Computed values

ordered Si0.5Ge0.5 in P1, No. 1 | DFT-LDA | calculated widest gap near the Fermi level 0.384 eV | calculated gap between filled and empty levels 0.384 eV; vs observed: Si0.5Ge0.5 (alloy, amorphous): optical gap 1.45 eV (film, hydrogenated a-Si,Ge:H, about 50 at.% Ge, glow discharge, Tauc plot)
Cs3F2Cl in P-3m1, No. 164, (10-10) surface plane, 15.2 Å film | r²SCAN | ionization energy 5.67 eV
Sc3Pd12Al in P4/mmm, No. 123, neutral B in an interstitial position, 32-atom cell, from the pure elements | SOGGA (remark: doubtful: it includes the strain energy of another functional's geometry) | formation energy -1.73 eV
NaLi3Au4Br8 in R-3m | HSE | electron effective mass 0.41 electron masses
Hf2ZrS4Te2 in C2/m | HSE06+D3 | volume 26.2 Å³ per atom
CuHg2BS4 in I-4, No. 82 | PET-OMAD-S (machine-learned potential) | lowest optical phonon at the zone centre (negative if imaginary) 38.62 cm⁻¹
La2RhSn4 in Amm2, No. 38, (010) surface plane, 6.9 Å film | optB88-vdW | calculated band gap 0.00 eV
Sc2RhGeSi in C2/m, No. 12, neutral vacancy on the Sc sublattice (6-fold site), 30-atom cell, from the pure elements | PET-OMat-S (machine-learned potential) | formation energy 2.95 eV
Mg2CuInS4 in I-42m, No. 121, (100) surface plane, 11.2 Å film | r2SCAN+D4 (remark: doubtful: it includes the strain energy of another functional's geometry) | surface energy 1.34 J/m²
ScNb2Si2 in P4/mbm, neutral Si vacancy, 30-atom cell, from the pure elements | DFT-LDA (remark: doubtful: it includes the strain energy of another functional's geometry) | formation energy 4.11 eV
orthorhombic RuB2 | DFT-LDA | density of states within about 0.4 eV of the Fermi level 0.258 states/eV per atom
CaY3 in P63/mmc, No. 194 | r²SCAN | lattice constant a 7.428 Å | lattice constant c 5.850 Å | density 3.645 g/cm³ | mean distance to the nearest neighbour 3.616 Å | shortest distance between two atoms 3.606 Å
Pb2STe, sheet | HSE06@PBE (remark: doubtful) | ionization energy 4.43 eV
antifluorite Mg2Ge in Fm-3m, No. 225, (111) surface plane, 7.4 Å film | r²SCAN | ionization energy 3.43 eV
ZrNbB2 in C2, No. 5, N-for-B substitution (9-fold site), 1 in 14 | HSE | density of states within about 0.4 eV of the Fermi level 0.253 states/eV per atom
Mn3V3Si2 in Pn-3m, No. 224 | MACE-MPA-0 (machine-learned potential) | elastic Debye temperature 348.6 K